r2SCAN+rVV10 run on Sc-doped tetragonal (P42/nmc) ZrO2 with Sc on 12.5% of cation sites and compensating vacancies on 3.12% of O sites, epitaxial constraint: polar phase (111), biaxial strain +2%, orientation of lowest energy for this phase, 1 SQS, Zr28Sc4O62 (remark: not checked against measurements; the tetragonal cell is distorted, and is tetragonal only on average) finished: smallest pseudocubic lattice constant = 5.105 angstrom, middle pseudocubic lattice parameter = 5.126 angstrom, longest pseudocubic lattice parameter = 5.204 angstrom
r2SCAN on HSE06 geometries run on monoclinic ZrO2, Ti incorporated on the Zr sublattice adjacent to Si incorporated on the Zr sublattice (Ti_Zr–Si_Zr), defect charge -1, electron spin 1/2, point symmetry ~C1 finished: spin population summed over all O atoms = 0.08 electrons, spin population summed over all Si atoms = 0.00 electrons, spin population summed over all Ti atoms = 0.87 electrons, spin population summed over all Zr atoms = 0.04 electrons
HSE06 run on diamond cubic Si [#227], substitutional Ge impurity adjacent to a substitutional Au impurity (Ge_Si–Au_Si), charge 0, spin 3/2, about C3v symmetry, nucleus: Si with 4 Si at 2.36 Å, 5.94 Å from the atom with the most spin, mean of 6 alike (remark: the ground state is unsure; the isotropic part lacks core polarization) finished: ²⁹Si A-tensor principal component of least magnitude = -5.70 MHz, ²⁹Si A-tensor principal component of second-largest magnitude = -5.87 MHz, silicon-29 hyperfine interaction along the principal axis of strongest coupling = -10.4 MHz
harmonic transition-state theory on r2SCAN+rVV10//rev-vdW-DF2 run on reaction Al(N(CH3)2)2(CH3)* → Al(N(CH3)2)(CH3)* + N(CH3)2* on Al-terminated D023-ZrAl3(110) (remark: the same calculation in rev-vdW-DF2 missed its lab check on barriers) finished: log10 of the rate constant of the forward reaction in s⁻¹ at 200 °C = 6.9, log10 of the rate constant of the forward reaction in s⁻¹ at 300 °C = 8.0, log10 of the rate constant of the forward reaction in s⁻¹ at 400 °C = 8.8, log10 of the reverse reaction rate per site in s⁻¹ at unit coverages and 300 °C = 3.4, log10 of the reaction probability per gas-surface collision at 300 °C = 0.0
r2SCAN+rVV10 run on BPSG oxide with atomic ratios B/Si = 3/14 and P/Si = 2/14 (simulation cell Si28B6P4O75), reaction B-O + H2S → B-SH + H-O of one molecule with one B-O bond, one reaction site chosen for a low transition state: 1.37 Å bond, attacked B 3-fold coordinated by O, leaving O linked to 1 B and 1 Si at 118° from the bond (remark: the glass is a bond-switching model; the attacked bond doesn't fully break) finished: ZPE(products) − ZPE(free reactant molecule) − ZPE(empty glass) = 0.14 eV
HSE06 on r2SCAN geometries run on GaAs [#216], Be_i at the As-terminated core of the 90° Shockley partial, Burgers vector 1/6⟨112⟩, line along ⟨110⟩, glide plane (111), core structure: glide set, with the double-period reconstruction, one defect per 16.0 Å of line (remark: the same calculation in r2SCAN missed its lab check in Si; includes the potential of a charged line, which depends on the cell) finished: binding energy to the dislocation (positive = attractive) at a Fermi level 0.25 eV above the VBM = 0.63 eV, binding energy to the dislocation (positive = attractive) at a Fermi level 1.11 eV above the VBM = 2.93 eV
LAK on r2SCAN geometries run on amorphous 5:1:3 indium-gallium-zinc oxide, In atom (with a share of the trapped electrons; neighbours O at 2.07, 2.17, 2.21 and 2.23 Å; nearest metal Zn at 3.04 Å; 1.83 Å from the defect) at an O vacancy with one H 3.8 Å away (charge -1; as H on metal; the missing O was bonded to 1 Ga and 2 Zn; the metals nearest to the vacant site are In at 1.6 Å, In at 1.8 Å, Zn at 1.9 Å, Zn at 3.5 Å and In at 3.6 Å) (remark: such values missed their lab check, which had only other elements; a learned potential made the glass; it may ionize in a larger cell; metals trap two of the electrons, and in HSE06 such forms are almost never as stable as charge +1) finished: quadrupole coupling constant C_Q of ¹¹⁵In = -287 MHz, η (EFG) = 0.47
r2SCAN with semicore states run on amorphous 1:1:4 indium-gallium-zinc oxide, Zn atom (bonded to 4 O at 1.92 to 2.05 Å) (the lower in coupling of 2 such), pristine, quenched model 5 (remark: such values missed their lab check; a learned potential made the glass) finished: zinc-67 quadrupolar coupling C_Q = -17.5 MHz